(Ca, Zr) co-substituted perovskite SrTiO₃ (1 Ca on Sr sites and 1 Zr on Ti sites per 8 formula units), single quasirandom atomic arrangement, relaxed to σij = 0 / r2SCAN+rVV10 (remark: not checked against measurements; the perovskite cell's tilts and polarity may come from its cation order) / energy relative to 0.875 perovskite SrTiO3 + 0.125 perovskite CaZrO3: 76.9 meV per formula unit